DFT results

formula, system, method, remark, ν̃_harm [cm^-1]
α-cristobalite SiO2(101) with 4.9 single silanols per nm², "band of the O-H stretch of OH bonded to Si (one mode per cell) at the reacting site before the step O-SiMe3* + ZrCl4 → O-ZrCl3* + SiMe3Cl (earlier: SiMe3(NMe2) binds at O-H and loses NMe2 as HNMe2), 1.6 nm² cell", GGA-PBEsol, such values missed their lab check in r2SCAN+rVV10, 3651